compound & space group & system & method & remark & result \\
\hline
4H-SiC & - & interstitial C, spin state with total moment 2 μB for defect charge 0 and 1 μB for defect charge -1, metastable form of the defect at charge 0 & r2SCAN + one-dimensional multiphonon theory with HSE06 coupling & other routes probably dominate; such values missed their lab check badly, and real capture can be far faster & σp(T = 300 K) for direct multiphonon capture of a hole at a defect of charge -1 4.7e-19 cm² \\
wurtzite GaN & - & Ga-site Sb, spin-polarized, total moment 0 μB at charge state +2 and 1 μB at charge state +1 & DD-r2SCAN + one-dimensional multiphonon theory with HSE06 coupling & from an extrapolated curve; near or past the s-wave limit, so it only shows fast capture; such values missed their lab check badly, and real capture can be far faster & direct multiphonon electron capture cross-section at 300 K, charge state +2 7.9e-12 cm² \\
Ge-I & - & Mn at a substitutional site, spin-polarized, total moment 3 μB at charge state 0 and 4 μB at charge state -1 & r2SCAN + one-dimensional multiphonon theory with HSE06 coupling & may be a broken-symmetry spin state; depends on the cell's size; the carrier changes its orbital on the way; from an extrapolated curve; other routes probably dominate; such values missed their lab check badly, and real capture can be far faster & direct multiphonon electron capture cross-section at 300 K, charge state 0 3.4e-23 cm² \\
α-quartz SiO2 & #154 & O-site F, spin-polarized, total moment 0 μB at charge state +1 and 1 μB at charge state 0 & r2SCAN + one-dimensional multiphonon theory with HSE06 coupling & one charge is never the lowest (negative U); one vibration describes it poorly; from an extrapolated curve; other routes probably dominate; near or past the s-wave limit, so it only shows fast capture; such values missed their lab check badly, and real capture can be far faster & direct multiphonon electron capture cross-section at 300 K, charge state +1 1.5e-19 cm² \\
monoclinic Ga2O3 & - & vacant Ga site, Ga site with O coordination number 4 and average bond distance 1.84 Å, supercell moment 2 μB for charge +1, 1 μB for charge 0 & HSE06 + one-dimensional multiphonon theory & the same atoms are lower as another defect; one charge is never the lowest (negative U); from an extrapolated curve; other routes probably dominate; such values missed their lab check badly, and real capture can be far faster & direct multiphonon electron capture cross-section at 300 K, charge state +1 4.2e-18 cm²; direct multiphonon electron capture cross-section at 150 K, charge state +1 1.7e-18 cm²; direct multiphonon electron capture cross-section at 450 K, charge state +1 1.1e-17 cm²; electron capture coefficient Cn at 300 K by direct multiphonon capture, initial charge state +1 9.5e-11 cm³/s; activation energy of the electron capture cross-section near 300 K, charge state +1 0.06 eV \\
o-HfO2 & #29 & Hf-site Ta, spin-polarized, total moment 1 μB at charge state 0 and 2 μB at charge state -1 & HISS + one-dimensional multiphonon theory with HSE06 coupling & such values missed their lab check badly, and real capture can be far faster & direct multiphonon electron capture cross-section at 300 K, charge state 0 3.7e-15 cm² \\
beta-Si3N4 & #176 & Si-site Sb, spin-polarized, total moment 1 μB at charge state -2 and 0 μB at charge state -3 & HSE06 + one-dimensional multiphonon theory & it has rearranged away from the named sites; one vibration describes it poorly; the repulsion is overstated; depends on where the coupling is taken; such values missed their lab check badly, and real capture can be far faster & direct multiphonon electron capture cross-section at 300 K, charge state -2 1.7e-21 cm²; direct multiphonon electron capture cross-section at 150 K, charge state -2 4.3e-24 cm²; direct multiphonon electron capture cross-section at 450 K, charge state -2 2.7e-20 cm²; electron capture coefficient Cn at 300 K by direct multiphonon capture, initial charge state -2 2.3e-14 cm³/s; activation energy of the electron capture cross-section near 300 K, charge state -2 0.19 eV \\
α-Al2O3 & - & Al-site Ga, spin-polarized, total moment 1 μB at charge state -1 and 0 μB at charge state -2 & r2SCAN + one-dimensional multiphonon theory with HSE06 coupling & one charge is never the lowest (negative U); such values missed their lab check badly, and real capture can be far faster & direct multiphonon electron capture cross-section at 300 K, charge state -1 2.9e-17 cm² \\
HfZrO4 & Pc & Cu on Hf's site, net spin 3 μB at charge +2 and 4 μB at charge +1, in a metastable form at charge +1 & DD-r2SCAN + one-dimensional multiphonon theory with HSE06 coupling & the same atoms are lower as another defect; one charge is never the lowest (negative U); the host also self-traps holes; such values missed their lab check badly, and real capture can be far faster & σp(T = 300 K) for direct multiphonon capture of a hole at a defect of charge +1 3.3e-17 cm² \\
w-AlN & - & vacant Al site, spin-polarized, total moment 2 μB at charge state +1 and 3 μB at charge state 0 & DD-r2SCAN + one-dimensional multiphonon theory with HSE06 coupling & may be a broken-symmetry spin state; such values missed their lab check badly, and real capture can be far faster & σp(T = 300 K) for direct multiphonon capture of a hole at a defect of charge 0 1.6e-17 cm² \\
C & Fd-3m & Ge on C's site next to a vacancy of C, net spin 1 μB at charge +1 and 2 μB at charge 0 & r2SCAN + one-dimensional multiphonon theory with HSE06 coupling & other routes probably dominate; such values missed their lab check badly, and real capture can be far faster & σp(T = 300 K) for direct multiphonon capture of a hole at a defect of charge 0 8.9e-16 cm² \\
Si-I & - & In-vacancy complex (Va(Si)–In(Si)), spin-polarized, total moment 0 μB at charge state +1 and 1 μB at charge state 0 & HISS + one-dimensional multiphonon theory with HSE06 coupling & it has rearranged away from the named sites; other routes probably dominate; such values missed their lab check badly, and real capture can be far faster & σp(T = 300 K) for direct multiphonon capture of a hole at a defect of charge 0 5.8e-23 cm² \\
zinc-blende SiGe & #216 & vacancy–Ga defect pair (Va(Si)–Ga(Si)), alloy with ordered site occupancy, spin-only moment 0 μ_B at charge state -1, 1 μ_B at charge state -2 & r2SCAN + one-dimensional multiphonon theory with HSE06 coupling & the same atoms are lower as another defect; the spin is unsure; the pair isn't bound at some charges; from an extrapolated curve; other routes probably dominate; such values missed their lab check badly, and real capture can be far faster & direct multiphonon electron capture cross-section at 300 K, charge state -1 5.4e-18 cm² \\
Ga1 In1 O4 Zn1 & #10 & Ga-site Ag, cation-ordered structure, total magnetic moment 0 μB for q = 0 and 1 μB for q = -1 & r2SCAN + one-dimensional multiphonon theory with HSE06 coupling & such values missed their lab check badly, and real capture can be far faster & direct multiphonon electron capture cross-section at 300 K, charge state 0 2.1e-15 cm² \\
rutile (TiO2) & - & Ti-site Ag, spin state with total moment 1 μB for defect charge 0 and 0 μB for defect charge -1, metastable form of the defect at charge 0 & DD-r2SCAN + one-dimensional multiphonon theory with HSE06 coupling & the spin is unsure; depends on the cell's size; the host also self-traps holes; from an extrapolated curve; other routes probably dominate; such values missed their lab check badly, and real capture can be far faster & σp(T = 300 K) for direct multiphonon capture of a hole at a defect of charge -1 1.4e-18 cm² \\
zinc-blende BAs & - & vacant B site, spin-polarized, total moment 1 μB at charge state -2 and 0 μB at charge state -3 & HSE06 + one-dimensional multiphonon theory & the carrier changes its orbital on the way; such values missed their lab check badly, and real capture can be far faster & direct multiphonon electron capture cross-section at 300 K, charge state -2 9e-20 cm²; direct multiphonon electron capture cross-section at 150 K, charge state -2 4.2e-21 cm²; direct multiphonon electron capture cross-section at 450 K, charge state -2 3.6e-19 cm²; electron capture coefficient Cn at 300 K by direct multiphonon capture, initial charge state -2 1.8e-12 cm³/s; activation energy of the electron capture cross-section near 300 K, charge state -2 0.10 eV \\
zircon-type HfSiO4 & - & vacant O site, spin-polarized, total moment 1 μB at charge state -1 and 0 μB at charge state -2 & HISS + one-dimensional multiphonon theory with HSE06 coupling & one charge is never the lowest (negative U); the spin is unsure; a lower electronic state was found; the repulsion is overstated; such values missed their lab check badly, and real capture can be far faster & direct multiphonon electron capture cross-section at 300 K, charge state -1 9.7e-19 cm² \\
CuAu-I ordered InGaAs2 & - & antisite As on the In sublattice, spin-polarized, total moment 0 μB at charge state +2 and 1 μB at charge state +1 & DD-r2SCAN + one-dimensional multiphonon theory with HSE06 coupling & depends on where the coupling is taken; such values missed their lab check badly, and real capture can be far faster & σp(T = 300 K) for direct multiphonon capture of a hole at a defect of charge +1 1.2e-17 cm² \\
hexagonal La2O3 & - & H interstitial, spin-polarized, total moment 0 μB at charge state +1 and 1 μB at charge state 0 & DD-r2SCAN + one-dimensional multiphonon theory with HSE06 coupling & one charge is never the lowest (negative U); from an extrapolated curve; near or past the s-wave limit, so it only shows fast capture; such values missed their lab check badly, and real capture can be far faster & direct multiphonon electron capture cross-section at 300 K, charge state +1 3.2e-13 cm² \\
B4 ZnO & - & Zn-site Mn, spin-polarized, total moment 4 μB at charge state +1 and 5 μB at charge state 0 & HISS + one-dimensional multiphonon theory with HSE06 coupling & other routes probably dominate; such values missed their lab check badly, and real capture can be far faster & direct multiphonon electron capture cross-section at 300 K, charge state +1 7.6e-18 cm² \\
BN & F-43m & O on N's site, net spin 0 μB at charge +1 and 1 μB at charge 0 & HSE06 + one-dimensional multiphonon theory & one charge is never the lowest (negative U); the carrier changes its orbital on the way; from an extrapolated curve; near or past the s-wave limit, so it only shows fast capture; such values missed their lab check badly, and real capture can be far faster & direct multiphonon electron capture cross-section at 300 K, charge state +1 1.6e-13 cm²; direct multiphonon electron capture cross-section at 150 K, charge state +1 2.5e-13 cm²; direct multiphonon electron capture cross-section at 450 K, charge state +1 1.5e-13 cm²; electron capture coefficient Cn at 300 K by direct multiphonon capture, initial charge state +1 3e-06 cm³/s; activation energy of the electron capture cross-section near 300 K, charge state +1 -0.01 eV \\